DFT results

Calculations on Zn2SnCdTe4 (I-4, No. 82) (uniaxially strained by -0.75% along [001]) with DFT-HSE06 yield a mean ε_trans of 0.290 %.

Calculations on Sn2SiC (P3m1, No. 156) (uniaxially strained by +1% along [0001]) with DFT (LDA) (remark: without LO-TO splitting) yield an ω_max(Γ) of 541 cm-1.

Calculations on ZnSe (P3m1) (+1% biaxial strain in the (0001) plane) with vdW-DF-cx yield a computed E_gap of 1.26 eV. In the lab, ZnSe (F-43m) shows a band gap of 2.7 eV (p-type).

Calculations on Al4P3As (R3m, No. 160) (-1.5% isotropic strain within the (0001) plane) with PBEsol+D3(BJ) yield a computed direct band gap of 2.074 eV.

With PET-OMat-S (machine-learned potential), we obtain for InAl3SbAs3 (P3m1) (remark: without LO-TO splitting) an ω_max(Γ) of 357 cm-1.

Calculations on Sn3Ge3S4Te2 (Cm, No. 8) with DFT-HSE06 yield a computed E_gap of 0.28 eV.

Calculations on CuAgIrTi (F-43m, No. 216) (using the TiIrPdCu cell parameters) with rMS-RPBEl yield an average DOS within approximately ±0.2 eV of the Fermi level of 0.581 states/eV per atom and a mean magnitude of the group velocity on the Fermi surface of 4.536 10⁵ m/s.

With optB86b-vdW, we obtain for Zr4TiHf3N2 (Fmmm, No. 69) an average DOS within approximately ±0.4 eV of the Fermi level of 0.897 states/eV per atom.

With OFR2, we obtain for SrAuZnSi2 (F222) an average DOS within approximately ±0.4 eV of the Fermi level of 0.234 states/eV per atom.

With DFT (LDA), we obtain for AlN a ΔE_f of -1.92 eV/atom. When it is measured, the formation enthalpy is -1.651 eV/atom (hexagonal).

With DFT-PBEsol, we obtain for CaTi2Pt2 (I4/mmm) a volume of 19.7 Å3/atom.

Calculations on Zn2NiRh (Fm-3m, No. 225) with WC yield a ΔE_f of -0.34 eV/atom.

With LDA+U, we obtain for MnSe (I-4m2, No. 119) a maximum zone-centre vibrational frequency of the computational cell of 224.3 cm-1 and a maximum spin magnetic moment on a single atom of 4.436 Bohr magnetons.

With r2SCAN-L, we obtain for B2Al2PSb2As (C2, No. 5) a ΔE_f of 0.01 eV/atom.

Calculations on GaGdO3 (C2/m, No. 12) with DFT-PBEsol yield a D_calc of 7.221 g/cm^3, a mean nearest-neighbour distance of 2.023 Å, a cell length a of 11.41 Å, a cell length b of 3.275 Å, a unit-cell edge length c of 6.937 Å and a lattice angle β of the conventional cell of 102.7 °.

With DFT (LDA), we obtain for Bi2Ga3CuTe2 (P-4m2, No. 115) a volume of 28.2 Å3/atom.

With PBEsol+D3, we obtain for GeF4 (I-43m, No. 217) (external pressure of 2 GPa) a min. optical phonon freq. at Γ (imag. as negative) of 163.3 cm-1.

With LAK, we obtain for Zn4BeMgSe6 (P3m1, No. 156) a computed E_gap of 2.68 eV.

With PET-OMat-S+D3(BJ) (machine-learned potential), we obtain for Al3Ga2N5 (R3m, No. 160) an arithmetic mean of the Voigt and Reuss shear moduli of 118.7 GPa, a Young's modulus E in the Hill approximation of 294.7 GPa, a c11 of 381.2 GPa, a c12 of 111.4 GPa, a c13 of 77.24 GPa and a c33 of 416.2 GPa.

Calculations on PtSrTeO6 (P312, No. 149) (-4.5% isotropic strain within the (0001) plane) with DFT-r2SCAN yield a min. optical phonon freq. at Γ (imag. as negative) of 124.1 cm-1, a mean high-frequency relative permittivity of 3.892, a n_avg (long-wavelength limit, mean over directions) of 1.973 and a linear birefringence (e-ray index minus o-ray index) of -0.303.

With HISS, we obtain for Pt2TiS2Se4 (P3m1, No. 156) (external pressure of 4 GPa) a computed E_gap of 0.00 eV.

Calculations on Ru4WTa (Cmmm, No. 65) with PET-OMat-S (machine-learned potential) yield a bulk modulus of 233 GPa.

Calculations on Sc2CuAgSn2S6 (Cm) (+1% uniaxial strain along [100]) with GW (G0W0@r2SCAN) yield a computed E_gap of 1.56 eV.

With OFR2, we obtain for V3TaCN (Imm2, No. 44) (using the TaMo3CN cell parameters) a computed E_gap of 0.00 eV.